DFT results

Within HSE06 with spin–orbit coupling, n-type conduction in double perovskite Ca₂TiSiO₆ is found to have a thermoelectric power at 600 K and a carrier density of 1e+18 cm⁻³ of -752 μV K⁻¹, a thermoelectric power at 600 K and a carrier density of 1e+19 cm⁻³ of -554 μV K⁻¹, a thermoelectric power at 600 K and a carrier density of 1e+20 cm⁻³ of -357 μV K⁻¹ and a thermoelectric power at 600 K and a carrier density of 1e+21 cm⁻³ of -176 μV K⁻¹. N-type conduction in rock-salt scandium mononitride (space group Fm3̄m) was studied in HSE06 with spin–orbit coupling, where its thermoelectric power at 600 K and a carrier density of 1e+18 cm⁻³ equals -544 μV K⁻¹, its thermoelectric power at 600 K and a carrier density of 1e+19 cm⁻³ equals -348 μV K⁻¹, its thermoelectric power at 600 K and a carrier density of 1e+20 cm⁻³ equals -164 μV K⁻¹ and its thermoelectric power at 600 K and a carrier density of 1e+21 cm⁻³ equals -47 μV K⁻¹.